DFT results

| Compound | Space group | Theory | Magnetic moment per atom [μB per atom] | lab value |
|---|---|---|---|---|
| Al₅Cr₃O₁₂ | No. 150 | r2SCAN+U | 0.00 | - |
| CoFe2O4 | Imma | r2SCAN+U | 0.43 | CoFe2O4 (spinel, Fd-3m): saturation moment per atom 0.529 μB (0 K) |
| Y5FeNi | Cc | r2SCAN | 0.00 | - |
| As₂Sb₂Sn₂Sr | No. 166 | r2SCAN | 0.00 | - |